TbZn₁₂ [I4/mmm, no. 139] was studied in DFT (r2SCAN), where its nearest-neighbour spacing d(Zn–Zn) equals 2.55 Å and its Tb–Zn nearest-neighbor distance equals 3.11 Å.

Within DFT (r2SCAN), Ni₅Pt₆Sn [Immm, no. 71] is found to have a Ni–Pt nearest-neighbor distance of 2.58 Å and a Pt–Sn nearest-neighbor distance of 2.72 Å.

Within DFT (r2SCAN), Y₂Co₁₂B₇ [P-6, no. 174] is found to have a Co–B nearest-neighbor distance of 1.97 Å and an Y–B nearest-neighbor distance of 2.68 Å.

CsLiCoI₄ [P2₁/m, no. 11] was studied in r²SCAN+U+rVV10, where its Co–I nearest-neighbor distance equals 2.58 Å, its Li–I nearest-neighbor distance equals 2.74 Å and its Cs–I nearest-neighbor distance equals 3.76 Å.

Within DFT (r2SCAN), LaY₂NpO₈ [P2/m, no. 10] is found to have a Np–O nearest-neighbor distance of 2.07 Å, an Y–O nearest-neighbor distance of 2.24 Å and a La–O nearest-neighbor distance of 2.37 Å.

Within DFT (r2SCAN), SrRh₃C [Pm-3m, no. 221] is found to have a Rh–C nearest-neighbor distance of 2.10 Å and a Sr–Rh nearest-neighbor distance of 2.98 Å.

Within r²SCAN+rVV10, K₃LuAs₂ [Ibam, no. 72] is found to have a Lu–As nearest-neighbor distance of 2.76 Å and a K–As nearest-neighbor distance of 3.28 Å.

Within r²SCAN+U, La2CuPdO6 [P21/c] is found to have a Cu–O nearest-neighbor distance of 1.98 Å, a Pd–O nearest-neighbor distance of 2.01 Å and a La–O nearest-neighbor distance of 2.38 Å.